DFT results

Calculations on Rb₂SnBr₂Cl₄ (#139) with rev-vdW-DF2 yield a highest zone-centre vibration of the computed cell of 273.1 cm⁻¹ and an energy of mixing from Rb2SnBr6 and Rb2SnCl6 in the Fm-3m structure of 4.135 meV/atom. Calculations on ordered InAs₀.₅Sb₀.₅ (#115) with DFT-PBEsol yield a highest zone-centre vibration of the computed cell of 198.7 cm⁻¹. Calculations on AgBC4P3N (R3m) with PET-MAD-S 1.6 (machine-learned potential) yield a highest zone-centre vibration of the computed cell of 2210 cm⁻¹. With PET-OMat-S (machine-learned potential), we obtain for AgAuInBSe4 (I-4) a highest zone-centre vibration of the computed cell of 512.0 cm⁻¹. With DFT-PBEsol, we obtain for CsK₂Li₃Se₃O₁₂ (#44) a highest zone-centre vibration of the computed cell of 949.0 cm⁻¹. With hybrid DFT (HSE06), we obtain for TaIrNi₄ (#216) a highest zone-centre vibration of the computed cell of 428.8 cm⁻¹, a Poisson's ratio (Hill average) of 0.305, a longitudinal speed of sound in a polycrystal of 5.566 km/s, a transverse speed of sound in a polycrystal of 2.948 km/s and an elastic Debye temperature of 430.2 K. Calculations on In4Cu4Bi3Sb (P-43m) with PET-OMat-S (machine-learned potential) yield a highest zone-centre vibration of the computed cell of 130.8 cm⁻¹ and an energy of mixing from InCuSb and InCuBi in the F-43m structure of -0.051 meV/atom. Calculations on In4SeS7 (Cm) with r²SCAN+D3(BJ) yield a highest zone-centre vibration of the computed cell of 491.8 cm⁻¹ and an energy of mixing from InSe2 and InS2 in the C2/m structure of 7.488 meV/atom.